G₀W₀@r2SCAN gives cubic Tl$_{3}$VSe$_{4}$ (No. 217) (start: r²SCAN) a least direct gap by G0W0 from r2SCAN of 2.46 eV and an excess of the least direct gap over the band gap by G0W0 from r2SCAN of 0.00 eV.
r2SCAN+D4 gives tetragonal ordered Ga$_{0.25}$Al$_{0.75}$Sb (No. 121) a formation energy of -0.23 eV per atom.
DFT (r2SCAN) predicts that tetragonal Sc$_{2}$Ni$_{2}$SnSb (No. 115) has a formation energy of -0.82 eV per atom.
DFT (r2SCAN) predicts that Si: silicon with 1 B and 1 H added, and 3 Si removed, structure 939a76 has an energy from the start of -1.96 eV.
DFT (r2SCAN) gives tetragonal SmRh$_{2}$B$_{2}$C (No. 139) a formation energy of -0.68 eV per atom.
DFT (r2SCAN) gives Tl2Ca3O6 (C2) a formation energy of -2.08 eV per atom.
DFT (r2SCAN) gives the erbium nickel boride ErNi2B2 (C2/c, No. 15) (remark: 4f moments left out) a magnetic moment of 0.00 μB per atom.
DFT (r2SCAN) gives 1:2 ordered perovskite Ba$_{3}$MgNb$_{2}$O$_{9}$ an electronic permittivity by r2SCAN of 4.49.
a learned potential, which relaxed it where DFT didn't gives CaZr4Pt3 (Cmcm) a volume, as a learned potential alone relaxes it of 20.17 Å³ per atom, a formation energy, as a learned potential alone relaxes it of -0.751 eV per atom and an energy above rivals, as a learned potential alone relaxes it of 98 meV per atom.
r2SCAN+rVV10 gives Na2SnTe2 (Pnma) a volume of 32.8 Å³ per atom.
vdW-DF3-opt2 predicts that Pb2ZnSi2O7 (P-421m) has a volume of 14.3 Å³ per atom.
DFT (r2SCAN) gives tetragonal Rb$_{3}$W$_{2}$Mo$_{4}$As$_{6}$ (No. 139) a density of 6.94 g/cm³, an energy above competing phases of 43 meV/atom, a cohesive energy of 4.20 eV/atom and a states at Fermi level of 0.13 per eV per atom.
r2SCAN+rVV10 gives a (010)-oriented orthorhombic WAlB surface (No. 63) a surface energy of 2.36 J/m².
r2SCAN+rVV10 predicts that a (021)-oriented orthorhombic VRh surface (No. 65) has a work function of 4.78 eV.
RPBE predicts that the (100) surface of Mn4Cu3As4 (P-42m) has an adsorption energy of H by RPBE of 0.01 eV, an adsorption energy of CH3 by RPBE of 0.96 eV and an adsorption energy of H less that of CH3 by RPBE of -0.95 eV.
DFT (PBE) predicts that a surface of H$_{2}$N–Si–Si–CN dimers strained by +1.5% has a strain and crowding energy of -0.05 eV per dimer and an ionisation energy of 5.72 eV.